{"compound": "Na₂BaZn", "space_group": "P4mm, No. 99", "method": "DFT (PBEsol)", "atomic volume [Å3/atom]": 34.0}
{"compound": "Co2UO6", "space_group": "P-31m", "method": "r2SCAN, from the elastic constants", "polycrystalline longitudinal sound velocity [km/s]": 6.73, "S-wave velocity V_S of the polycrystalline aggregate [km/s]": 3.38, "Debye temperature θ_D calculated from elastic constants [K]": 515}